We ran PET-OMAD-S (machine-learned potential) on Hg2 Mg1 Te3 (space group Cmc21) and found that its compression modulus is 38 GPa.
When Be1 S2 Zn1 (space group P-4m2) is calculated with optB88-vdW, the compression modulus is 83 GPa.
When S1 Se5 Sn1 Zr2 (space group P3m1) is calculated with GAM, the electron effective mass is 0.49 m_0.
We ran MS2 on Se1 Te1 Zn2 (space group P4/mmm) and found that its density of electronic states g(E) within roughly 0.2 eV on either side of the Fermi level is 0.365 states/eV per atom and its mean carrier speed at the Fermi energy is 5.670 10⁵ m/s.
When Ag2 O7 P2 (space group C2/m) is calculated with r²SCAN, the shortest O–neighbor distance in the first coordination shell is 1.510 Å and the longest O–X distance (X = first-shell neighbor) is 1.583 Å.
When Al2 In1 N4 Sc1 (space group R3m) (+1.5% biaxial strain in the (0001) plane) is calculated with GAM, the calculated E_gap is 1.51 eV.
When Mg1 Se3 Te2 Zn4 (space group Cm) (-2% biaxial strain in the (001) plane) is calculated with PBEsol, the strain energy per atom is 5.155 meV/atom and the average in-plane stress (σ_xx + σ_yy)/2 (tensile > 0) is -1.646 GPa.
We ran RPA@r²SCAN on cobalt disilicide (space group I4/mcm) and found that its ΔH_f is -0.19 eV per atom. In the lab, CoSi2 (Fm-3m) shows a formation enthalpy of -24.6 kcal/mol (298 K).